Computed values

an O vacancy with added F near the interface of amorphous SiO2 on amorphous InGaZnO4, 0.1 Å into the amorphous SiO2 from interface 2 | HSE06 (remark: one site in one model; shallow levels aren't counted) | charge state stable throughout the band gap of amorphous InGaZnO₄ 1 e
C_O + H near the interface of amorphous Al₂O₃ on amorphous InGaZnO₄, 6.3 Å from interface 2 on the amorphous InGaZnO₄ side | r2SCAN (remark: one site in one model; shallow levels aren't counted; the passivant doesn't stay bonded at the defect; the defect moves or rebonds away from this site; its depth differs with its charge) | charge state stable throughout the band gap of amorphous InGaZnO₄ 7 e
substitutional tin (Sn_Ga) near the interface in an amorphous HfO₂-on-InGaZnO₄ stack, both layers amorphous, z = 1.1 Å into a-InGaZnO₄ (z = 0 at interface 1), bonding neighbors: 5 O | HSE06 (remark: one site in one model; shallow levels aren't counted; a lower state of another sort isn't counted) | charge state stable throughout the band gap of amorphous InGaZnO₄ 1 e